DFT results

According to LAK, Y3Os8B6 (Fmmm) (r2SCAN structure, axes a < b < c) has a mean Fermi velocity vF of 3.04 ×10⁵ m/s.
According to DFT (PBEsol), Pd3Bi (Pmma, no. 51) (r²SCAN geometry, cell setting with c < b < a) has a mean Fermi velocity vF of 4.36 ×10⁵ m/s.
According to LAK, Y3Ir (Pnma) (r2SCAN structure, axes c < a < b) has a mean Fermi velocity vF of 2.04 ×10⁵ m/s.
At the LAK level, Li2MgPb (Fm-3m) (r2SCAN structure) shows a mean Fermi velocity vF of 10.1 ×10⁵ m/s.
According to r2SCAN+SOC, Y3In5 (Cmcm, no. 63) (r2SCAN-optimized geometry with lattice parameters b < a < c) has a mean Fermi velocity vF of 4.87 ×10⁵ m/s.
According to DFT (PBEsol), HfAuGa (P-6m2, no. 187) (DFT-r2SCAN optimised crystal structure) has a mean Fermi velocity vF of 4.51 ×10⁵ m/s.
At the LAK level, BaPd2P2 (P4/mmm) (r2SCAN structure) shows a mean Fermi velocity vF of 9.07 ×10⁵ m/s.
At the r2SCAN+SOC level, BaZn5 (Cmcm, no. 63) (r²SCAN geometry, cell setting with c < b < a) shows a mean Fermi velocity vF of 6.02 ×10⁵ m/s.
According to DFT (PBEsol), NaCu4Sb2 (R-3m, no. 166) (DFT-r2SCAN optimised crystal structure) has a mean Fermi velocity vF of 8.04 ×10⁵ m/s.
According to DFT (PBEsol), δ-Pd2Al3 (DFT-r2SCAN optimised crystal structure) has a mean Fermi velocity vF of 9.81 ×10⁵ m/s.
At the r2SCAN meta-GGA level, MgAuGa (P-62m, no. 189) (DFT-r2SCAN optimised crystal structure) shows a mean Fermi velocity vF of 10.1 ×10⁵ m/s.
According to LAK, YGa6 (P4/nbm, no. 125) (DFT-r2SCAN optimised crystal structure) has a mean Fermi velocity vF of 11.2 ×10⁵ m/s.